Compound & Space group & System & Functional & Result \\
\hline
rhombohedral InAlBi$_{2}$ & R-3m, rhombohedral & (11-20) surface, 6.4 Å thick film & DFT-PBE & vacuum work function 4.04 eV \\
Ge3Si3N8 & Pm & neutral N vacancy (site 5 of 8), 28-atom cell & DFT-PBEsol & mean outward NN displacement Δr around the defect -0.033 Å; maximum host-atom displacement 0.066 Å \\